Simulation summary

At the DFT-r2SCAN level, orthorhombic Cs2PbCdBr5Cl (space group Pmmm, #47) shows an atomic volume of 37.4 A^3/atom. According to RPBE, a Cu substitutional on Mg (Cu_Mg) in cubic MgIrAl2 (space group Fm-3m, #225) (1 in every 8 substituted) has a DOS within ~0.4 eV of E_F of 0.271 states/eV per atom. According to DFT (LDA), an Al substitutional on Ge (Al_Ge) in hexagonal ordered Ge0.5Si0.5C (space group P-6m2, #187) (1 in every 9 substituted) (remark: doubtful: it includes the strain energy of another functional's geometry) has a substitutional energy of 0.55 eV. At the PET-OMat-S (machine-learned potential) level, a neutral S antisite on the Se site (S_Se) in tetragonal ordered CdS0.5Se0.5 (space group P-4m2, #115) ((001) biaxial strain ε = +1.5%, 32-atom cell, relative to the pure elements) shows an energy of formation of -0.05 eV. According to PET-OMAD-S (machine-learned potential), tetragonal In3P2Sb (space group I-4m2, #119) has a Hill shear modulus of 23.26 GPa, a polycrystalline Young's modulus (Hill) of 61.04 GPa, a Poisson's ratio from the Hill-averaged bulk and shear moduli of 0.312, a longitudinal wave speed c_L in a polycrystal of 4.056 km/s, a S-wave velocity of the polycrystalline material of 2.119 km/s and a Debye temperature Θ_D from the average sound velocity of 231.8 K. According to DFT (LDA), a (110)-oriented cubic LiIrGa2 surface (space group Fm-3m, #225) (6.4 Å thick layer) has a DOS within ~0.2 eV of E_F of 0.361 states/eV per atom. At the revPBE level, a neutral O monovacancy (v_O) (next to 2 Nb and 1 V) in triclinic NbVO5 (space group P1, #1) (28-atom simulation cell) shows a net spin magnetization integrated over the cell of 2 μ_B and a largest local magnetic moment (spin contribution) of 0.896 μ_B. At the DFT-PBE level, tetragonal LaLiOS (space group P4/nmm, #129) shows a length of lattice vector a of 4.021 Å and a c-axis lattice parameter of 8.775 Å.